Computed values

rhombohedral antimony, neutral C interstitial, 32-atom supercell, referenced to the pure elements by DFT (r2SCAN) (remark: doubtful: it includes the strain energy of another functional's geometry) => E_f 3.68 eV
Ge₅Si₇ (P3m1, no. 156), neutral Si-site vacancy (site 4 of 7), silicon-rich, 48 atoms/cell by PET-OMat-S (machine-learned potential) => E_f 3.20 eV
FeCr2S4 (Fd-3m), neutral S interstitial, 28-atom cell, from the pure elements by DFT (r2SCAN) (remark: doubtful: it includes the strain energy of another functional's geometry) => E_f 5.08 eV
YScInN₃ (P3m1, no. 156), neutral In-site vacancy, 24-atom supercell, referenced to the pure elements by PET-OMat-S (machine-learned potential) => E_f 4.60 eV
beta-zirconium nitride chloride, neutral N-site vacancy, 24-atom supercell, referenced to the pure elements by MACE-MPA-0+D3(BJ) (machine-learned potential) => E_f 3.70 eV
ordered In₀.₅Ga₀.₅Te (R3̄m, no. 166), neutral Ga on the Te site, 28-atom supercell, referenced to the pure elements by DFT (LDA) (remark: doubtful: it includes the strain energy of another functional's geometry) => E_f 0.99 eV
Bi₄Sb₂Te₉, neutral Bi on the Te site (next to 3 Bi) in a sheet, 30-atom supercell, referenced to the pure elements by PET-MAD-S 1.6 (machine-learned potential) => E_f 0.82 eV
yttrium niobate (P2/c, no. 13), neutral Y on the Nb site, 24-atom supercell, referenced to the pure elements by DFT (PBEsol) => E_f 3.75 eV
KPt₂S₃ (R3̄m, no. 166), neutral K-site vacancy, 24-atom supercell, referenced to the pure elements by DFT (PBEsol) => E_f 2.91 eV
Ga3AlN4 (P3m1), neutral Al-on-Ga antisite (site 3 of 3), 32-atom cell, from the pure elements by SevenNet-l3i5 (machine-learned potential) => E_f -1.90 eV
FeCoPd (I4mm, no. 107), neutral Pd-site vacancy, 27-atom supercell, referenced to the pure elements by DFT (PBE) => E_f 1.85 eV
zinc-blende gallium arsenide (F4̄3m, no. 216), neutral Li interstitial, gallium-rich, 32 atoms/cell by r2SCAN+D3(BJ) (remark: doubtful: it includes the strain energy of another functional's geometry) => E_f 0.16 eV